Calculated properties

Ga4Sb3As (P-43m), (110) surface, ending in Ga2SbAs over Ga2Sb2, from the bulk band edges
functional: r2SCAN+rVV10
ionisation energy: 4.7 eV